{"formula": "Ru (0001), bare", "case": "bis(2,4-dimethylpentadienyl)ruthenium adsorbed on a full inhibitor layer of butanethiol (bound by BuSH → C4H9S* + ½ H2; 5.7 per nm²), lateral cell area 1.57 nm², under 10 Pa of gas", "xc": "transition-state theory on r2SCAN+rVV10", "remark": "not checked against measurements; with estimated vibrations", "log10 of the equilibrium fractional coverage by the intact molecule, ignoring reactions (250 °C)": -10.6}
{"formula": "bare Cu(111)", "case": "HfCl4 adsorbed on a full inhibitor layer of methanethiol (bound by MeSH → CH3S* + ½ H2; 6.1 per nm²), less one molecule per cell,, 1.48 nm² cell, gas at 10 Pa", "xc": "transition-state theory on r2SCAN+rVV10", "remark": "not checked against measurements; the inhibitors move aside, over an unknown barrier; with estimated vibrations", "log10 of the equilibrium fractional coverage by the intact molecule, ignoring reactions (250 °C)": 0.0}
{"formula": "amorphous SiO2 with 4.1 OH per nm²", "case": "Si2H6 adsorbed, 1.45 nm² cell, gas at 10 Pa", "xc": "transition-state theory on r2SCAN+rVV10", "remark": "not checked against measurements; one patch of a glass that a learned potential made; the slab has a lower form", "log10 of the equilibrium fractional coverage by the intact molecule, ignoring reactions (250 °C)": -7.1}
{"formula": "β-Si3N4(0001) slab carrying 6.0 OH and 6.0 NH surface groups per nm²", "case": "(2,4-dimethylpentadienyl)(ethylcyclopentadienyl)ruthenium adsorbed, lateral cell area 1.50 nm², under 10 Pa of gas", "xc": "transition-state theory on ωB97M-V//r2SCAN+rVV10", "remark": "not checked against measurements; the slab has a lower form", "log10 of the equilibrium fractional coverage by the intact molecule, ignoring reactions (250 °C)": -4.4}
{"formula": "bare W(110)", "case": "MoCl5 adsorbed on a full inhibitor layer of butanethiol (bound by BuSH → C4H9* + S* + ½ H2; 2.7 per nm²), 1.48 nm² cell, gas at 10 Pa", "xc": "transition-state theory on optB88-vdW//r2SCAN+rVV10", "remark": "not checked against measurements; the inhibitors move aside, over an unknown barrier; with estimated vibrations", "log10 of the equilibrium fractional coverage by the intact molecule, ignoring reactions (400 °C)": 0.0}